Calculated properties

At the PBEsol on r2SCAN+rVV10 geometries level, a free-standing (100) film of 6 cation layers cut from polar orthorhombic (Pca21) ZrO2 (polar axis c, 1×2 cell, bare, doped with 1 Ta for Zr and 1 N for O per 51 Å² cell, dopants in the outermost cation layer) (remark: not checked against measurements) shows a solution energy (taking up monoclinic TaON and giving off monoclinic ZrO2) of 0.002 eV per Ta and a change on doping in the vacuum-level step (face near the dopants minus far face) of -0.26 eV.